Computed values

| Compound | Symmetry | Case | Functional | Remark | Result |
|---|---|---|---|---|---|
| intermetallic TiNbWAl5 | No. 123 | Re(W) defect, substituted fraction x = 1/4 | rev-vdW-DF2 | - | density of states within about 0.4 eV of the Fermi energy 0.613 states/eV per atom |
| BSe | P-3m1 | sheet, 1 layer | r2SCAN+D3(BJ) | - | harmonic mean of the directional hole effective masses 4.726 mₑ |
| Ga2In4AsSb5 | No. 156 | Pb(In) defect (site 2 of 4), substituted fraction x = 1/12 | PBEsol+D3(BJ) | doubtful: it includes the strain energy of another functional's geometry | ΔE_sub 0.9 eV |
| Li8Mn4Br15Cl | Imm2 | - | TPSS | - | calculated largest gap near EF 2.046 eV; calculated highest occupied to lowest unoccupied eigenvalue gap 2.046 eV |
| Bi2S2Te | No. 166 | - | OFR2 | doubtful | harmonic mean of the directional hole effective masses 1.749 mₑ |
| calcium nickel manganese oxide Ca3NiMnO6 | No. 167 | - | DFT (PBEsol) | not the ground state | total magnetic moment per atom 0.5 μ_B/atom |
| Mo4TiS8Se2 | - | Fe(Mo) defect (site 2 of 4) in a sheet, substituted fraction x = 1/8 | DFT (PBEsol) | - | unit cell dimension a 3.188 Å; lattice constant b 13.82 Å; geometric thickness (center to center of the outermost atoms) 3.326 Å; mean dopant–neighbour distance over the 6 closest atoms 2.273 Å; per-atom area change ΔA/A0 -0.951 % |
| Cd6SSe2Te3 | No. 115 | neutral Cd(Te) defect (site 1 of 2), cell size N_atoms = 24 | r2SCAN+D4 | - | total spin magnetic moment of the cell 0.000 μ_B; highest spin magnetic moment among all atomic sites 0.000 μ_B |
| L12 NbRu3 | Pm-3m | Cd substituting for Ru, 1 in 24 | DFT (r2SCAN) | - | density of states within about 0.4 eV of the Fermi energy 0.996 states/eV per atom |
| hafnium telluride Hf3Te | No. 1 | neutral V(Hf) defect (next to 10 Hf and 3 Te), 32-atom simulation cell, Hf-rich chemical potentials | DFT (PBEsol) | - | defect formation enthalpy ΔHf 2.1 eV |
| beta-WSi2 | - | Cu(W) defect, substituted fraction x = 1/9 | DFT (r2SCAN) | - | unit cell dimension a 4.607 Å; unit-cell edge length c 6.545 Å; mean dopant–neighbour distance over the 10 closest atoms 2.608 Å; atomic volume change ΔΩ/Ω0 0.559 % |
| alpha-GaAgO2 | No. 166 | Hg(Ag) defect, doped with 25% mercury | DFT (r2SCAN) | - | unit cell dimension a 2.990 Å; unit-cell edge length c 19.02 Å; mean dopant–neighbour distance over the 2 closest atoms 2.237 Å; atomic volume change ΔΩ/Ω0 2.528 % |
| magnesium niobium carbide Mg2Nb16C9 | No. 8 | dopants on mutually distant sites | DFT (PBEsol) | - | density of states within about 0.4 eV of the Fermi energy 0.544 states/eV per atom |
| CaRhSiN | P4/nmm | - | hybrid DFT (HSE06) | - | density of states within about 0.4 eV of the Fermi energy 0.137 states/eV per atom |
| Ca2Fe2O4BrCl | Cm | - | DFT (r2SCAN) | - | highest spin magnetic moment among all atomic sites 4.091 μ_B; mixing energy relative to CaFeO2Cl and CaFeO2Br in the C2/m structure 3.140 meV per atom |
| intermetallic VNiGa(11-20) surface | No. 187 | 6.1 Å thick | HSE03 | - | vacuum work function 4.7 eV |